Calculated properties

Q: What does PBEsol give for Al substituting for Ni at the coincidence interface of Si-terminated NiSi2(111) with O-terminated α-quartz SiO2(0001) (one impurity atom per 0.88 nm², near-coincidence match of 7:4 surface cells, in-plane rotation 19.1°, misfit accommodated by straining SiO2 2.4% and 2.4%) (remark: the same calculation in r2SCAN missed its lab check; an idealized interface, with no sites tried inside the SiO2; the partner has distorted; the conductor would break within itself first; the bare oxygen-rich face may have a lower form)?
A: The solute-induced change in the work of separation per solute atom in the Rice-Wang model, solute on the NiSi2 side after fracture (negative = embrittling) is -1.28 eV.

Task: estimate the r²SCAN result for Ag substituting for Cu at the Σ5 (310)[001] symmetric tilt grain boundary in θ-CuAl2 (one solute atom per 0.91 nm²) (remark: not checked against measurements).
Answer: Rice-Wang change in cleavage work per impurity atom (negative when embrittling), impurity at its minimum-energy site on either cleaved surface -0.64 eV, change in work of separation per unit area (solute at its most stable site on either fracture surface) -0.11 J m-2 and surface segregation energy from a substitutional site in bulk CuAl2, solute at its most stable site on either fracture surface (negative if bound) -0.73 eV

Task: estimate the rev-vdW-DF2 result for O at the coincidence interface of Cu(111) with two sheets of 2H-MoS2 (one impurity atom per 1.04 nm², near-coincidence match of 19:12 surface cells, in-plane rotation 6.6°, misfit accommodated by straining MoS2 -0.2% and -0.2%) (remark: the same calculation in r2SCAN missed its lab check; an idealized interface, with no sites tried inside the MoS2; includes a transfer of charge that parted faces wouldn't have).
Answer: solute-induced change in the work of separation per solute atom in the Rice-Wang model, solute on the MoS2 side after fracture (negative = embrittling) 0.17 eV

Q: What does PBEsol give for In impurity at the bcc Mo Σ7 (321)[-111] symmetric tilt GB (1 solute atom per 0.93 nm²) (remark: only its sign in r2SCAN was checked against measurements)?
A: The Rice-Wang change in cleavage work per impurity atom (negative when embrittling), impurity at its minimum-energy site on either cleaved surface is -1.56 eV.

Q: What does RPBE give for substitutional Ta on a Ti site at the C54 TiSi2(001)/Si-terminated 3C-SiC(111) coincidence interface (one solute in every 0.59 nm², 3:7 surface cells coincident, 10.7° twist, SiC lattice strained by 1.6% and 1%, axes ordered from a (shortest) to c (longest)) (remark: the same calculation in r2SCAN missed its lab check; an idealized interface, with no sites tried inside the SiC)?
A: The solute-induced change in the work of separation per solute atom in the Rice-Wang model, solute on the TiSi2 side after fracture (negative = embrittling) is 0.00 eV.

Task: estimate the RPBE result for zinc at the coincidence-lattice interface of molybdenum (110) with the titanium-terminated (111) face of TiN (one impurity atom per 0.98 nm², near-coincidence match of 14:13 surface cells, in-plane rotation 0.8°, misfit accommodated by straining TiN 0.2% and -2.7%) (remark: the same calculation in r2SCAN missed its lab check; an idealized interface, with no sites tried inside the TiN).
Answer: Rice-Wang change in cleavage work per impurity atom (negative when embrittling), impurity left on the Mo side of the cleaved interface -0.71 eV

Q: What does PBEsol give for Zn segregated to the coincidence interface between Ru(0001) and TiN(001) (one impurity atom per 1.01 nm², near-coincidence match of 16:11 surface cells, in-plane rotation 4.3°, misfit accommodated by straining TiN 3.1% and -0.2%) (remark: the same calculation in r2SCAN missed its lab check; an idealized interface, with no sites tried inside the TiN)?
A: The solute-induced change in the work of separation per solute atom in the Rice-Wang model, solute on the TiN side after fracture (negative = embrittling) is 1.88 eV.

Task: estimate the RPBE result for Cl in place of Mo at the coincidence heterointerface of tetragonal MoSi2(110) and TiN(001) (one impurity atom per 1.06 nm², near-coincidence match of 6:12 surface cells, in-plane rotation 1.7°, misfit accommodated by straining TiN 2.7% and -3.8%) (remark: the same calculation in r2SCAN missed its lab check; an idealized interface, with no sites tried inside the TiN; a lower, rearranged form on a fracture surface isn't counted).
Answer: solute-induced change in the work of separation per solute atom in the Rice-Wang model, solute on the TiN side after fracture (negative = embrittling) -2.83 eV

Task: estimate the r²SCAN result for the Rh(111)/Si-terminated 3C-SiC(111) coincidence interface containing Mo (one impurity atom per 0.75 nm², near-coincidence match of 4:3 surface cells, in-plane rotation 30°, misfit accommodated by straining SiC 0.7% and 0.7%) (remark: this method missed its lab check; an idealized interface, with no sites tried inside the SiC; the conductor would break within itself first).
Answer: Rice-Wang change in cleavage work per impurity atom (negative when embrittling), impurity left on the Rh side of the cleaved interface -0.28 eV and ΔW_sep (solute on the Rh fracture surface) -0.06 J m-2

Task: estimate the PBEsol result for F at the Cu(111)/Ta2N(0001) coincidence interface (trigonal Ta2N, Ta-terminated) (one impurity atom per 0.72 nm², near-coincidence match of 13:9 surface cells, in-plane rotation 13.9°, misfit accommodated by straining Ta2N -1.2% and -1.2%) (remark: the same calculation in r2SCAN missed its lab check; an idealized interface, with no sites tried inside the Ta2N; the conductor would break within itself first).
Answer: Rice-Wang change in cleavage work per impurity atom (negative when embrittling), impurity left on the Cu side of the cleaved interface -1.35 eV

Q: What does r²SCAN give for Cu (fcc) sigma-7 (321)[-111] symmetric tilt grain boundary with W solute (1 solute atom per 0.96 nm²) (remark: only its sign was checked against measurements)?
A: The solute-induced change in the work of separation per solute atom in the Rice-Wang model, solute staying where cleavage leaves it (negative = embrittling) is 1.01 eV and the change in work of separation per area, solute retained at the site exposed by cleavage is 0.17 J m-2.

Q: What does RPBE give for Mg substituting for Si at the (113) twin boundary in C54 TiSi2 (one solute atom per 0.72 nm², with a the shortest axis and c the longest) (remark: not checked against measurements; the fracture surfaces are metastable)?
A: The Rice-Wang change in cleavage work per impurity atom (negative when embrittling), impurity at its minimum-energy site on either cleaved surface is -0.26 eV.

Task: estimate the RPBE result for an H interstitial at the metastable configuration of the coincidence-lattice interface between Al-terminated θ-CuAl2(001) and Ta-terminated WC-type TaN(0001) (one impurity atom per 1.08 nm², near-coincidence match of 3:15 surface cells, in-plane rotation 15°, misfit accommodated by straining TaN 0.1% and -3.7%) (remark: the same calculation in r2SCAN missed its lab check; an idealized interface, with no sites tried inside the TaN; the clean interface may be only metastable; the fracture surfaces are metastable; the conductor would break within itself first).
Answer: solute-induced change in the work of separation per solute atom in the Rice-Wang model, solute on the CuAl2 side after fracture (negative = embrittling) -0.47 eV

Task: estimate the RPBE result for substitutional Mn on the Si sublattice at the Σ5 (310)/[001] STGB in fluorite CoSi2 (1 solute atom per 0.89 nm²) (remark: not checked against measurements; the fracture surfaces are metastable; the host has moments that may be an artifact).
Answer: Rice-Wang change in cleavage work per impurity atom (negative when embrittling), impurity at its minimum-energy site on either cleaved surface -1.07 eV

Q: What does r²SCAN give for interstitial O at the coincidence interface of C54 TiSi2(001) with bcc Ta(110) (solute coverage of one atom per 1.18 nm², 6 surface cells matched to 15, twisted by 10.7°, Ta under 1.6% and 0.2% strain, shortest axis taken as a and longest as c) (remark: this method missed its lab check; an idealized interface, with no sites tried inside the Ta; the conductor would break within itself first)?
A: The Rice-Wang change in cleavage work per impurity atom (negative when embrittling), impurity left on the Ta side of the cleaved interface is -1.36 eV and the ΔW_sep (solute on the Ta fracture surface) is -0.18 J m-2.

Task: estimate the r²SCAN result for Zr at the Rh(111)/TiN(111) coincidence interface with N-terminated TiN (one impurity atom per 1.00 nm², near-coincidence match of 16:13 surface cells, in-plane rotation 13.9°, misfit accommodated by straining TiN -0.4% and -0.4%) (remark: this method missed its lab check; an idealized interface, with no sites tried inside the TiN; the host has moments that may be an artifact).
Answer: Rice-Wang change in cleavage work per impurity atom (negative when embrittling), impurity left on the Rh side of the cleaved interface 1.30 eV and ΔW_sep (solute on the Rh fracture surface) 0.21 J m-2